compound; space group; case; functional; remark; result; expt.
Sn2SSe2Te; P3m1; -; r²SCAN+rVV10; -; "a 3.847 Å; cell parameter along the c axis 12.61 Å; ρ 5.702 g cm⁻³; nearest-neighbor distance averaged over all atoms 2.720 Å"; -
ZrNbAl4; F-43m; -; r2SCAN; -; "a 7.363 Å; ρ 4.860 g cm⁻³; nearest-neighbor distance averaged over all atoms 2.751 Å"; -
BaHfAs2O8; C2/m; P = 4 GPa; r2SCAN; -; "a 8.158 Å; b 5.543 Å; cell parameter along the c axis 7.797 Å; ρ 5.620 g cm⁻³; nearest-neighbor distance averaged over all atoms 1.792 Å; longest O bond length in the first coordination shell 1.696 Å"; -
SrAgO2; P4/mmm; -; r2SCAN; -; "a 4.202 Å; cell parameter along the c axis 3.366 Å; ρ 6.357 g cm⁻³; nearest-neighbor distance averaged over all atoms 2.249 Å"; -
TiAuZn2; Fm-3m; -; r2SCAN; -; "a 6.226 Å; ρ 10.34 g cm⁻³; nearest-neighbor distance averaged over all atoms 2.696 Å"; -
Cr4Ni; Fmmm; -; PBEsol; -; "a 2.862 Å; b 3.873 Å; cell parameter along the c axis 19.81 Å; ρ 8.068 g cm⁻³; nearest-neighbor distance averaged over all atoms 2.408 Å; average distance from Ni to its 8 nearest neighbors 2.415 Å"; -
WRu5Al4; P4/mmm; -; r2SCAN; -; "a 3.002 Å; cell parameter along the c axis 15.10 Å; ρ 9.732 g cm⁻³; nearest-neighbor distance averaged over all atoms 2.585 Å"; -
Pd4Ni; I4/mmm; +1% [110] uniaxial strain; PBEsol; -; "a 2.727 Å; cell parameter along the c axis 18.60 Å; ρ 11.63 g cm⁻³; nearest-neighbor distance averaged over all atoms 2.623 Å; minimum distance from Ni to its nearest neighbors 2.553 Å; longest Ni bond length in the first coordination shell 2.727 Å"; -
InGa3As3N; Pm; -; r2SCAN; -; "a 6.339 Å; b 3.893 Å; cell parameter along the c axis 6.707 Å; ρ 5.647 g cm⁻³; nearest-neighbor distance averaged over all atoms 2.229 Å; β angle of the conventional unit cell 90.27 °"; -
Al4AsSb3; P-4m2; -; r2SCAN; -; "a 4.287 Å; cell parameter along the c axis 12.10 Å; ρ 4.096 g cm⁻³; nearest-neighbor distance averaged over all atoms 2.608 Å; minimum distance from Sb to its nearest neighbors 2.655 Å; longest Sb bond length in the first coordination shell 2.659 Å"; -
RbNa2SbO4; I-42m; biaxial ε∥ = +2%, (001) plane; r2SCAN; -; "a 6.070 Å; cell parameter along the c axis 7.501 Å; ρ 3.812 g cm⁻³; nearest-neighbor distance averaged over all atoms 2.140 Å; minimum distance from Rb to its nearest neighbors 2.933 Å; longest Rb bond length in the first coordination shell 3.104 Å"; -
In4GaPAs4; R3m; biaxial ε∥ = +4.5%, (0001) plane; r2SCAN; -; "a 4.420 Å; cell parameter along the c axis 50.67 Å; ρ 4.996 g cm⁻³; nearest-neighbor distance averaged over all atoms 2.590 Å; minimum distance from Ga to its nearest neighbors 2.367 Å; longest Ga bond length in the first coordination shell 2.643 Å"; -
SiC (silicon carbide); Pnnm; -; r2SCAN; -; "a 5.093 Å; b 5.550 Å; cell parameter along the c axis 3.072 Å; ρ 3.068 g cm⁻³; nearest-neighbor distance averaged over all atoms 1.754 Å"; SiC (phase not stated): density = 3.2 g/cm³ (fiber)
WVGe; P4/nmm; -; r2SCAN; -; "a 3.576 Å; cell parameter along the c axis 6.801 Å; ρ 11.74 g cm⁻³; nearest-neighbor distance averaged over all atoms 2.555 Å; average distance from W to its 5 nearest neighbors 2.595 Å"; -
BaGa2Al4; Cmmm; -; r2SCAN; doubtful: the k-mesh, or the interpolation on it, may be too coarse; "a 4.468 Å; cell parameter along the c axis 4.420 Å"; -
RbAgO2; Cmcm; -; r2SCAN; -; "a 4.585 Å; b 12.43 Å; cell parameter along the c axis 5.942 Å; ρ 4.419 g cm⁻³; nearest-neighbor distance averaged over all atoms 2.201 Å; average distance from Rb to its 6 nearest neighbors 2.907 Å"; -
Ta2VC2; R-3m; -; r2SCAN; -; "a 3.085 Å; cell parameter along the c axis 21.61 Å; ρ 12.21 g cm⁻³; nearest-neighbor distance averaged over all atoms 2.140 Å"; a = 3.045, c = 21.81 Å (tetradymite type)
SiCl4 (tetrachlorosilane); C2/c; P = 3 GPa; r²SCAN+D3(BJ); -; "a 10.72 Å; b 4.921 Å; cell parameter along the c axis 9.715 Å; ρ 2.469 g cm⁻³; nearest-neighbor distance averaged over all atoms 2.013 Å; average of the 4 shortest interatomic distances from the Si site 2.013 Å"; SiCl4 (phase not stated) at ambient pressure: density = 1.9 g/cm³ (176 K, solid)
Sc4GaN5; C2/m; -; HSE06; -; "a 10.38 Å; b 3.141 Å; cell parameter along the c axis 7.675 Å; ρ 4.849 g cm⁻³; nearest-neighbor distance averaged over all atoms 2.201 Å; β angle of the conventional unit cell 119.0 °"; -
RbKPdBr4; Pmmm; -; HSE06; -; "a 4.492 Å; b 7.500 Å; cell parameter along the c axis 7.724 Å; ρ 3.514 g cm⁻³; nearest-neighbor distance averaged over all atoms 2.754 Å; minimum distance from K to its nearest neighbors 3.471 Å"; -
K2NaLiSSe; Pmm2; biaxial ε∥ = -1%, (100) plane; r2SCAN; -; "a 4.579 Å; b 4.507 Å; cell parameter along the c axis 7.262 Å; ρ 2.428 g cm⁻³; nearest-neighbor distance averaged over all atoms 2.881 Å; minimum distance from K to its nearest neighbors 3.224 Å"; -
PdSb2 (palladium diantimonide); Pnnm; -; r2SCAN; -; "a 5.357 Å; b 6.580 Å; cell parameter along the c axis 4.073 Å; ρ 8.094 g cm⁻³; nearest-neighbor distance averaged over all atoms 2.662 Å; minimum distance from Sb to its nearest neighbors 2.662 Å"; PdSb2 (pyrite, Pa-3): density = 8.625 g/cm³ (298 K)
β-gallium(III) oxide; -; biaxial ε∥ = +3%, (010) plane; r2SCAN; -; "a 12.62 Å; b 2.991 Å; cell parameter along the c axis 5.982 Å; ρ 5.675 g cm⁻³; nearest-neighbor distance averaged over all atoms 1.882 Å; minimum distance from O to its nearest neighbors 1.841 Å"; "Ga2O3 (C2/m): a = 4.982, c = 13.433 Å (298 K, on the paper's own axes); unstrained Ga2O3 (β, C2/m): density = 5.88 g/cm³ (X-ray density)"
Hg4Zn2SeTe5; Cm; -; r2SCAN; -; "a 14.94 Å; b 4.478 Å; cell parameter along the c axis 12.70 Å; ρ 7.135 g cm⁻³; nearest-neighbor distance averaged over all atoms 2.690 Å; β angle of the conventional unit cell 115.3 °"; -
BaS3 (barium trisulfide); Aea2; -2.4% [010] uniaxial strain; r2SCAN; -; "a 7.124 Å; b 8.423 Å; cell parameter along the c axis 7.635 Å; ρ 3.386 g cm⁻³; nearest-neighbor distance averaged over all atoms 2.344 Å; minimum distance from Ba to its nearest neighbors 3.136 Å"; unstrained BaS3 (P-421m): density = 3.94 g/cm³
Zn3WN4; I-42m; -; r2SCAN; -; "a 4.623 Å; cell parameter along the c axis 9.129 Å; ρ 7.421 g cm⁻³; nearest-neighbor distance averaged over all atoms 1.937 Å; minimum distance from N to its nearest neighbors 1.878 Å; longest N bond length in the first coordination shell 2.047 Å"; -
TiCo4Au; F-43m; -; r2SCAN; doubtful; "a 6.730 Å; ρ 10.47 g cm⁻³; nearest-neighbor distance averaged over all atoms 2.506 Å; average distance from Co to its 6 nearest neighbors 2.379 Å"; -
Ca2HgF6; Immm; biaxial ε∥ = +1.2%, (001) plane; r2SCAN; -; "a 3.912 Å; b 5.552 Å; cell parameter along the c axis 11.50 Å; ρ 5.247 g cm⁻³; nearest-neighbor distance averaged over all atoms 2.360 Å; minimum distance from F to its nearest neighbors 2.355 Å"; -
Ni3PtN; Pm-3m; -; r2SCAN; -; "a 3.764 Å; ρ 11.99 g cm⁻³; nearest-neighbor distance averaged over all atoms 2.038 Å; average distance from Ni to its 2 nearest neighbors 1.882 Å"; -
Ti3Mn; Immm; P = 4.5 GPa; r2SCAN; -; "a 3.019 Å; b 4.391 Å; cell parameter along the c axis 8.871 Å; ρ 5.606 g cm⁻³; nearest-neighbor distance averaged over all atoms 2.487 Å; minimum distance from Ti to its nearest neighbors 2.428 Å"; -
TaPO5; P4/nmm; P = 10 GPa; r2SCAN; -; "a 6.353 Å; cell parameter along the c axis 3.897 Å; ρ 6.164 g cm⁻³; nearest-neighbor distance averaged over all atoms 1.603 Å; minimum distance from O to its nearest neighbors 1.516 Å; longest O bond length in the first coordination shell 1.819 Å"; -
LuTaS4; C2/c; -; HSE06; -; "a 7.779 Å; b 13.39 Å; cell parameter along the c axis 6.061 Å; ρ 6.370 g cm⁻³; nearest-neighbor distance averaged over all atoms 2.421 Å; β angle of the conventional unit cell 126.9 °"; -